{"compound": "CH2NC on Ru(0001)", "method": "optB88-vdW//rev-vdW-DF2", "remark": "the same calculation in rev-vdW-DF2 missed its lab check", "formation energy taking CH4(g), NH3(g) and H2(g) as reference states [eV]": 2.54}